Computed values

Compound	Symmetry	Theory	Result
NbNi9Sb2	P4/mmm	DFT-r2SCAN	size of the Sb NMR quadrupolar coupling CQ 33.3 MHz; highest zero-field quadrupole resonance frequency of the Sb nuclei 9.99 MHz
CaLa2I6	C2/m	r2SCAN+rVV10	size of the La NMR quadrupolar coupling CQ 11.1 MHz; highest zero-field quadrupole resonance frequency of the La nuclei 2.17 MHz